Calculated properties

C$_{10}$H$_{9}$Cl$_{2}$NO$_{3}$ in P$\bar{1}$ was studied in r2SCAN+rVV10, where its formation energy equals -0.35 eV/atom.
Cs$_{2}$CaHgSb$_{2}$ in Ibam was studied in r2SCAN+rVV10, where its formation energy equals -0.72 eV/atom.
Within r2SCAN+rVV10, MgHg$_{4}$S$_{5}$ in I$\bar{4}$m2 is found to have a formation energy of -0.48 eV/atom.
Within r2SCAN, CuPtSe$_{3}$ in C2/m is found to have a formation energy of -0.29 eV/atom.
Within r2SCAN, Ni$_{2}$Ta$_{9}$Se$_{6}$ in P$\bar{6}$2m is found to have a formation energy of -0.59 eV/atom.
V$_{2}$MoF$_{8}$ in C2/m was studied in r2SCAN+U, where its formation energy equals -2.93 eV/atom.
BaMg$_{2}$CoGa in P4/mmm was studied in r2SCAN, where its formation energy equals -0.09 eV/atom.
Mn$_{4}$Ni$_{4}$GeSi$_{3}$ in Pm was studied in r2SCAN, where its formation energy equals -0.47 eV/atom.